Simulation summary

UVN3 [Pnma] by PBE => ρ 10.06 g/cm³, energy relative to competing phases 136 meV per atom, cohesive energy 6.62 eV atom⁻¹, DOS at the Fermi level 0.63 per eV per atom
Cs2NiO3 [C2/m, monoclinic] by r2SCAN+U => largest atomic magnetic moment 1.93 μ_B, magnetization 0.00 T, energy change from FM to the most stable non-FM ordering -3 meV per magnetic atom
BaZnF4 [Cmc2_1, orthorhombic] by r2SCAN+rVV10 => elastic shear modulus 29 GPa, tensile modulus 75 GPa
Na2AgSb [Cmcm, orthorhombic] by r2SCAN => bulk elastic modulus 27 GPa
α-Fe2O3 by r2SCAN+U+rVV10 => largest atomic magnetic moment 3.88 μ_B, magnetization 0.00 T, energy change from FM to the most stable non-FM ordering -260 meV per magnetic atom [lab value: ordered moment 5 μB (α, corundum, for Fe), saturation magnetisation 0.00314 T (α (hematite, corundum type), weak moment of canted antiferromagnet)]
Ni6BeP2 [P-62m, hexagonal] by r2SCAN => E_f -0.46 eV atom⁻¹
GeBrCl [Cmc2_1, orthorhombic] by rev-vdW-DF2 => cell volume per atom 28.5 Å3/atom
Ca3La3Cr2N7 [R3, rhombohedral] by r2SCAN => largest atomic magnetic moment 1.06 μ_B, magnetization 0.00 T, energy change from FM to the most stable non-FM ordering -31 meV per magnetic atom
Mn2SeO6 [P312, trigonal] by r2SCAN+U => cell volume per atom 10.5 Å3/atom
TlCo2AlO6 [C2/m] by HSE06 => theoretical direct gap Eg^dir 3.16 eV
CdPtCl6 [R3, rhombohedral] by r2SCAN+rVV10 => cell volume per atom 24.7 Å3/atom
Eu2IF3 [P4/nmm, tetragonal] by r2SCAN+U, with Eu²⁺ and U = 5 eV => position of the lowest unoccupied 4f level (r2SCAN+U) 11.7 eV, top of the occupied 4f states (r2SCAN+U) 1.3 eV
La2BrCl2 [C2/m, monoclinic] by DD-r2SCANH with spin-orbit coupling => Eg^dir − Eg (DD-r2SCANH) 0.07 eV
Os9Zn2B8 [R3m, rhombohedral] by PBE => ρ 15.12 g/cm³, energy relative to competing phases 33 meV per atom, cohesive energy 6.90 eV atom⁻¹, DOS at the Fermi level 0.33 per eV per atom
Li2MnSe2 [Pmn2_1, orthorhombic] by r2SCAN+rVV10 => cell volume per atom 20.8 Å3/atom
K2TlSbTe4 [I-42m, tetragonal] by HSE06 => theoretical band gap 0.78 eV